Computed values

compound & case & method & remark & result \\
\hline
clean RuAl(110) & W atom (bonded to O and 4 Cl, and to 2 Ru of the surface) of intact adsorbed WOCl4, adsorbed at an areal density of 1.00/nm² & PBEsol ΔSCF on r²SCAN+rVV10 geometries & its lab check passed, but had no case like this; its calibration, in a metal, may not carry over; at best metastable, as a reacted form is lower; less sure for a transition metal in a compound & W 4f7/2 core-electron binding energy (CEBE) from E_F on a scale anchored to one measured line 32.77 eV \\
InP (indium phosphide) & P-on-In antisite, ground-state structure at each charge state q & HSE & - & ε(+2/+1) − E_VBM at ΔV/V = -1.5% (hydrostatic) 1.007 eV; ε(+2/+1) − E_VBM at ΔV/V = +1.5% (hydrostatic) 0.973 eV; defect level (+2/+1) above E_v with -2% biaxial strain in the (001) plane, in the energetically preferred orientation 0.924 eV; defect level (+2/+1) above E_v with +2% biaxial strain in the (001) plane, in the energetically preferred orientation 0.833 eV; (+2/+1) charge transition level above the VBM at -1% strain under uniaxial stress along [110], most favorable defect orientation 0.917 eV; (+2/+1) charge transition level above the VBM at +1% strain under uniaxial stress along [110], most favorable defect orientation 0.922 eV \\
the fourth transition state in the aqueous cleavage of the Si-O bond of SiF3-OSi(OH)3 (a cluster model of SiO2) by HF with HCl & 3 further explicit waters, etchant at 1 mol/L, its parts already together, associative path; at this point: Si-O breaks & ωB97M-V/SMD//B3LYP-D4 & - & WBI of the Si–O bond to the leaving group 0.03; intrinsic atomic orbital partial charge on the central silicon atom 2.08 e; IAO charge on the leaving O -0.91 e \\
elementary step Al(CH3)Cl2* + * → AlCl2* + CH3* on Ni(111) & - & harmonic transition-state theory on RPBE//rev-vdW-DF2 & a bond is so stretched that an adsorbate may be little more than its pieces; no saddle, as the path falls straight to the products & log10 of the rate constant of the forward reaction in s⁻¹ at 200 °C 9.4; log10 of the rate constant of the forward reaction in s⁻¹ at 300 °C 9.8; log10 of the rate constant of the forward reaction in s⁻¹ at 400 °C 10.1 \\
wurtzite GaN with Gd on 4.17% of the cation sites & stress-free, one quasi-random Ga46Gd2N48 cell & r²SCAN+rVV10 & this method missed its lab check & high-frequency dielectric constant perpendicular to the c axis 5.53; out-of-plane optical dielectric constant (parallel to c) 5.67 \\
polar orthorhombic (Pca21) ZrO2 with La on 12.5% of the cation sites and compensating vacancies on 3.12% of the O sites & (001) film at 0% biaxial strain, one quasi-random Zr28La4O62 cell, single domain, axis 1 the long one and 3 along the polarization as counted from fluorite & r²SCAN & not checked against measurements; the polar phase is strongly distorted & d33,f (clamped film, out-of-plane) -1.03 pm/V \\
Si3H8 adsorbed at the Ru/Si-terminated (110) face of CsCl-type RuSi & - & detailed balance with unit sticking on optB88-vdW//rev-vdW-DF2 & the same calculation in rev-vdW-DF2 missed its lab check on binding energies; an adsorbate has partly split & log10 of the desorption rate constant in s⁻¹ at 200 °C -17.0; log10 of the desorption rate constant in s⁻¹ at 300 °C -10.6; log10 of the desorption rate constant in s⁻¹ at 400 °C -6.2 \\
amorphous In-Ga-Zn oxide (In:Ga:Zn = 2:1:2) & In atom (bonded to 5 O and 1 H; to 5 O without the defect; 1.96 Å from the defect) at interstitial H (charge -1; as H on metal; nearest metals In at 1.9 Å, In at 2.0 Å, Zn at 3.1 Å, Zn at 3.3 Å and Zn at 3.5 Å) & HSE06 on r²SCAN geometries & such values missed their lab check, which had only other elements; a learned potential made the glass; usually not the lowest form at this charge; includes a lasting rearrangement of the glass & C_Q(¹¹⁵In) 194 MHz \\